Q: What does ωB97X-D3(BJ) give for the gas-phase oxidative addition Ir(CH2CHCH2)(CO)3 + H2O → IrH(CH2CHCH2)(OH)(CO)3?
A: The Δ_rS(298 K, 1 bar) is -137.6 J/(mol K) and the zero-point energy difference (products minus reactants) is 1.9 kJ mol⁻¹.

Task: estimate the DFT (PBEsol) result for the band of the rock of CH3 bonded to N (the 4th highest in wavenumber of 4 such; one mode per cell) at the reacting site after the step SiMe3(NMe2) → SiMe3* + NMe2* on bare AlN(10-10) (0.9 nm² cell) (remark: not checked against measurements; the product may have lower forms).
Answer: IR intensity per cell from the dynamic dipole normal to the surface 0.0 km/mol